DFT results

compound, space group, system, method, result
lead monotelluride (PbTe), No. 194, "(010)-oriented surface, 7.7 Å slab", DFT-r2SCAN, mean NN distance 3.080 Å; film thickness measured between the outermost atomic centers 6.521 Å; minimum atomic pair distance r_min 3.045 Å
ordered Hf0.5Zr0.5O2 (100) surface, No. 65, 13.8 Å slab, DFT-PBE, mean NN distance 2.030 Å; film thickness measured between the outermost atomic centers 13.22 Å; minimum atomic pair distance r_min 1.962 Å
GaSe, P-6m2, "sheet, 4 layers", PBE+D3(BJ), mean NN distance 2.461 Å; vertical distance between the top and bottom atoms 28.62 Å; mean interlayer spacing ⟨d⟩ 7.936 Å
Nb2P3Ta (010) surface, No. 9, 21.1 Å slab, DFT-PBEsol, mean NN distance 2.487 Å; film thickness measured between the outermost atomic centers 20.14 Å; minimum atomic pair distance r_min 2.359 Å